First-principles data

Crystal & Space group & Case & Functional & Adsorption energy of C by BEEF-vdW [eV] & Adsorption energy of CH3 by BEEF-vdW [eV] & Adsorption energy of C less that of CH3 by BEEF-vdW [eV] \\
\hline
NiRhSb2 & Pnnm & (010) surface, slab: large & BEEF-vdW, on RPBE's structures & 3.59 & 0.81 & 2.78 \\
Ni2RhP (nickel rhodium phosphide) & Cmcm, no. 63 & (112) surface plane & BEEF-vdW, on RPBE's structures & 1.83 & 0.55 & 1.28 \\